Calculated properties

At the r²SCAN level, a Ga-on-Si substitution in CrB-type calcium monosilicide in Cmcm, no. 63 (1 in 16) shows a density of electronic states g(E) within roughly 0.4 eV on either side of the Fermi level of 0.334 states/eV per atom.
According to PBE, the (110) surface of MgLuLi2 in Fm-3m (12.5 Å film) has a computed band gap of 0.00 eV.
At the PBE level, Bi substituting for Sn in Pb2SnSe3 in P-3m1 (1 in 4) shows a length of lattice vector a of 4.387 angstrom, a c of 10.60 angstrom, an average nearest-neighbor distance at the 6-coordinate dopant site of 3.019 angstrom and a relative variation of the volume per atom of 0.323 %.
At the LDA level, Si substituting for In (site 1 of 5) in In5BN4P2 in P3m1 (1 in 15) (remark: doubtful: it includes the strain energy of another functional's geometry) shows a substitutional energy of -0.98 eV.